Computed values

Crystal & Space group & System & Theory & Elastic modulus C$_{33}$ [GPa] & Elastic modulus C$_{44}$ [GPa] & Hill-averaged Poisson ratio & Polycrystalline longitudinal sound velocity [km/s] & Polycrystalline transverse sound velocity [km/s] & Debye temperature from elastic constants [K] \\
\hline
TaWNb2Si4As4 & I4mm & on the lattice of TaWNb2Si4P4 & r2SCAN meta-GGA & 448.3 & 128.0 & 0.247 & 6.772 & 3.927 & 527.2 \\